r2SCAN run on Y5CoAg2 (Pbam, orthorhombic) finished: number of electrons in occupied 4d states per Y atom = 2.1, band center ε_4d − EF of occupied Y states = -1.49 eV, number of electrons in occupied 3d states per Co atom = 8.0, band center ε_3d − EF of occupied Co states = -1.76 eV, number of electrons in occupied 4d states per Ag atom = 9.7, band center ε_4d − EF of occupied Ag states = -5.34 eV
r2SCAN run on LiAcOBr2 (P4/nmm, tetragonal) finished: number of electrons in occupied 6d states per Ac atom = 1.1, occupied Ac 6d band center relative to the valence band maximum = -2.04 eV, number of electrons in occupied 5f states per Ac atom = 0.4, occupied Ac 5f band center relative to the valence band maximum = -1.44 eV, number of electrons in occupied 2p states per O atom = 4.6, occupied O 2p band center relative to the valence band maximum = -1.33 eV